Simulation summary

r2SCAN meta-GGA run on Cu₄Pd₂Co₈NiPt (space group I4/mmm) finished: formation energy = 0.1 eV/atom
r2SCAN+SOC run on SrInClBr₂ (space group P2₁/m) finished: formation energy = -1.9 eV/atom
optPBE-vdW run on BaZn₂Bi₂ (space group P-3m1) (remark: doubtful: it includes the strain energy of another functional's geometry) finished: formation energy = -0.4 eV/atom
MACE-MPA-0 (machine-learned potential) run on SrAu₂Sn₂ (space group P2₁/m) finished: formation energy = -0.6 eV/atom
rev-vdW-DF2 run on W₂SeTe₃ (space group P2₁/m), nanosheet, 1-layer-thick film finished: formation energy = -0.1 eV/atom
r2SCAN-L run on IrSnS₄ (space group P2/m) (remark: doubtful: it includes the strain energy of another functional's geometry) finished: formation energy = -0.5 eV/atom
r2SCAN meta-GGA run on LaScIn (space group P4/nmm) finished: formation energy = -0.5 eV/atom
PET-OMat-S (machine-learned potential) run on Mn₂Rh₃Ge (space group Cmmm) finished: formation energy = -0.4 eV/atom